Computed values

[DFT-r2SCAN] RuAl5 in I4/mcm: field gradient Vzz (Ru) = 3.37 ×10²¹ V/m², field gradient's asymmetry (Ru) = 0.00, quadrupole coupling size (Ru) = 37.5 MHz, highest NQR line (Ru) = 11.3 MHz